Calculated properties

We ran r²SCAN on a Pb_In center in InAs (indium(III) arsenide) (q = +1) and found that its separation between the lead atom and each of its 4 nearest arsenic atoms is 2.72 Å.